With BLYP, we obtain for the (001) surface of Ir8Rh2Co (C2/m) (11.6 Å film) (remark: doubtful: it includes the strain energy of another functional's geometry) a surface energy of 2.22 J m-2. With r²SCAN50, we obtain for Pb substituting for Fe in K2TlFeO4 (I-4) (1 in 4) (remark: not the ground state) a net spin magnetic moment per cell of 14 μB and a largest on-site spin moment of 4.319 μB. With N12-SX, we obtain for the (001) facet of triclinic KBr₃ (P1̄, #2) (thickness t = 14.0 Å) a calculated bandgap energy of 3.01 eV. With mTASK, we obtain for Cd2Hg2Mg3Zn3Se10 (Pm) a calculated bandgap energy of 1.68 eV. With DFT-PBEsol, we obtain for the Zr_Ti defect in tetragonal TiW₇ (P4̄m2, #115) (1 of 4 replaced) an electronic DOS in a window of about ±0.4 eV centered on the Fermi energy of 0.650 states/eV per atom. With DFT-r2SCAN, we obtain for the Taᵢ× defect in orthorhombic Ta₂O₅ (Cmmm, #65) (28-atom simulation cell, Ta-rich chemical potentials) an E_form of 3.11 eV. Calculations on the (112̄0) facet of rhombohedral Mg₂Zn₃STe₄ (R3m, #160) (thickness t = 4.3 Å) with DFT (LDA) yield a calculated bandgap energy of 2.79 eV. Calculations on the Ni_Co defect in cubic Y₂CoZn (Fm3̄m, #225) (1 of 8 replaced) with r²SCAN+rVV10 yield an electronic DOS in a window of about ±0.4 eV centered on the Fermi energy of 0.664 states/eV per atom. With DFT-r2SCAN, we obtain for BaPdO3 (C2/m) a G_Hill of 28.01 GPa, a Young's modulus E in the Hill approximation of 75.59 GPa, a ν_VRH of 0.349, a polycrystalline longitudinal elastic wave velocity v_l of 4.320 km/s, a transverse elastic wave velocity in the polycrystal of 2.079 km/s and an elastic-constant Debye temperature T_D of 282.5 K. With DFT-HSE06, we obtain for the (110) facet of cubic Cs₂RbAsF₆ (Fm3̄m, #225) (thickness t = 6.6 Å) a mean nearest-neighbour (NN) spacing of 2.316 Å, a slab thickness between the outermost nuclei of 5.700 Å and a shortest interatomic distance of 1.785 Å. With DFT-PBEsol, we obtain for CaMnFeGe2 (I-4m2) an electronic DOS in a window of about ±0.2 eV centered on the Fermi energy of 0.560 states/eV per atom, a spin polarization near the Fermi level of -31.67 % and a largest on-site spin moment of 2.215 μB. With HSE12s, we obtain for a film with its surfaces parallel to the (100) planes of RuCoNiAl (around 7 angstroms thick, outermost aluminum swapped out for iridium) an electronic DOS in a window of about ±0.2 eV centered on the Fermi energy of 0.292 states/eV per atom, a spin polarization near the Fermi level of 4.73 % and a largest on-site spin moment of 2.530 μB.